cubic yttrium scandium platinum antimonide Y3ScPt4Sb4 (space group P-43m) by PET-OMAD-S (machine-learned potential) => bulk modulus 105 GPa
monoclinic Zr5Mo intermetallic (space group C2/m) by HSE06 => bulk modulus 98 GPa
tetragonal SrHg2Mg2 intermetallic (space group I4/mmm) by MACE-MPA-0 (machine-learned potential) => bulk modulus 32 GPa
monoclinic titanium phosphide TiP4 (space group C2/m) by PET-OMat-S (machine-learned potential) => bulk modulus 90 GPa
Rb2SeF4Br2 (space group I4/mmm) by vdW-DF3-opt2 => bulk modulus 18 GPa
tetragonal HfTiMnPd intermetallic (space group P4mm) by HSE06 => bulk modulus 173 GPa
Zr3Ti3CuSe2 (space group P-62m) by SevenNet-0 (machine-learned potential) => bulk modulus 108 GPa
tetragonal CaLa2Zn intermetallic (space group P4/mmm) by PBEsol => bulk modulus 27 GPa
TlCuS (space group P4/nmm) by rVV10 => bulk modulus 35 GPa
tetragonal Ba4BiTe2Br (space group I4/mmm) by GAM => bulk modulus 22 GPa
tetragonal cadmium silver vanadium sulfide CdAg2VS4 (space group I-4) by PET-OMat-S (machine-learned potential) => bulk modulus 56 GPa
trigonal barium bismuth oxide BaBi2O6 (space group P-31m) by SevenNet-0 (machine-learned potential) => bulk modulus 57 GPa
D022 WNi3 by PBEsol => bulk modulus 277 GPa
CsKOsO4 (space group I-4) by PBEsol => bulk modulus 16 GPa
trigonal InAl4BP6 (space group P3m1) by PBEsol => bulk modulus 87 GPa
InAl4P4As (space group R3m) by GFN1-xTB (tight binding) => bulk modulus 68 GPa
rhombohedral magnesium tantalum oxide Mg3Ta2O8 (space group R-3m) by PBEsol => bulk modulus 118 GPa
monoclinic AuAsS (space group Cm) by rVV10 => bulk modulus 42 GPa
cubic Ta3W5 intermetallic (space group Im-3m) by PBEsol => bulk modulus 279 GPa
orthorhombic silver aluminum boride AgAlB4 (space group Immm) by PBEsol => bulk modulus 184 GPa
orthorhombic Zn3SeTe2 (space group Imm2) by Stillinger-Weber (force field) => bulk modulus 69 GPa
orthorhombic SrAuZn2Ga intermetallic (space group Imm2) by PBEsol => bulk modulus 67 GPa
orthorhombic Nb3Al5 intermetallic (space group Pmmm) by PBEsol => bulk modulus 141 GPa
orthorhombic vanadium niobium phosphide VNbP2 (space group Pmc2_1) by PBEsol => bulk modulus 169 GPa
trigonal lead cadmium tin telluride Pb4CdSnTe6 (space group P-3m1) by PBEsol => bulk modulus 47 GPa
tetragonal calcium lutetium aluminum oxide CaLu2AlO (space group P4/mmm) by HSE12s => bulk modulus 76 GPa
SrCuSn3 (space group I4mm) by MACE-MPA-0 (machine-learned potential) => bulk modulus 49 GPa
tetragonal TiCdGa2 intermetallic (space group P4/mmm) by HSE06 => bulk modulus 102 GPa
tetragonal Cs2Na2STe (space group P4mm) by PBEsol => bulk modulus 19 GPa
orthorhombic MgZr3 intermetallic (space group Pmmn) by SevenNet-l3i5 (machine-learned potential) => bulk modulus 81 GPa
cubic copper palladium arsenide CuPdAs (space group F-43m) by PET-OMat-S (machine-learned potential) => bulk modulus 104 GPa
triclinic Cu2AlGaSTe3 (space group P1) by PBEsol => bulk modulus 63 GPa